1. V7Ru (I4/mmm): TASK computed energy band gap 0.0 eV
2. YGaSn (P6/mmm): GGA-PBEsol computed energy band gap 0.0 eV
3. C6H10Te6 (C2, no. 5), at 6 GPa: r2SCAN+D4 computed energy band gap 0.0 eV
4. Mo3Sb7 (Im-3m), +1% uniaxial strain along [001]: GGA-PBEsol computed energy band gap 0.0 eV
5. Al2O3 (Pnma, no. 62): r2SCANh computed energy band gap 5.1 eV [measured: Al2O3 (phase not stated): band gap 8.7 eV]
6. ordered ZrS0.8Se1.2 (C2/m, no. 12): rev-vdW-DF2 computed energy band gap 0.4 eV
7. GeSi5 (P-3m1, no. 164): HSEsol computed energy band gap 0.8 eV
8. Ni2AuCuIn8 (P422), +1.5% shear strain between [001] and [110]: HSE06 computed energy band gap 0.0 eV
9. W2AlInS8 (C2/m, no. 12), C2/m order with 100% unlike pairs: HSE06 computed energy band gap 0.8 eV
10. C8H26B2N4 (P-1, no. 2): HISS computed energy band gap 5.8 eV
11. FeCu12In3 (P4/mmm, no. 123), +3% uniaxial strain along [100]: HSE12s computed energy band gap 0.0 eV
12. La2InO2 (I4/mmm), -1.6% biaxial strain in the (001) plane: LDA computed energy band gap 0.0 eV
13. CdGa3 (Cmmm): r2SCAN+D4 computed energy band gap 0.0 eV
14. CdBi2S4 (R-3m): SCAN0 computed energy band gap 2.5 eV
15. C6F6 (P21/c, no. 14): r2SCAN+rVV10 computed energy band gap 3.5 eV [measured: C6F6 (fluorographene): optical gap 3.1 eV (fluorinated graphene paper, approximate, optical transmission)]
16. CaTiCl6 (R-3, no. 148): HSE06 computed energy band gap 3.5 eV
17. CsTaCl6 (F-43m, no. 216): LDA computed energy band gap 2.4 eV
18. Al2S3 (Cm, no. 8), on the lattice of Ga2S3: GGA-PBEsol computed energy band gap 1.7 eV [measured: unstrained Al2S3 (α, P61): band gap 4.1 eV (300 K)]
19. Ru2PtCu4Al3 (P3m1, no. 156): GGA-PBEsol computed energy band gap 0.0 eV
20. Sr2Te3 (P-1, no. 2): HSE06 computed energy band gap 1.4 eV
21. BaYCu2Si2 (P-3m1, no. 164), on the lattice of BaYCu2Ge2: HSE03 computed energy band gap 0.0 eV
22. PbMgSe2 (Pmmn, no. 59): DSH computed energy band gap 1.6 eV
23. Na3Mn2BiO6 (C2, no. 5), +1.5% biaxial strain in the (001) plane: HSE06 computed energy band gap 2.3 eV
24. RuAgCu2 (P2/m, no. 10), on the lattice of NiAgCu2: r²SCAN computed energy band gap 0.0 eV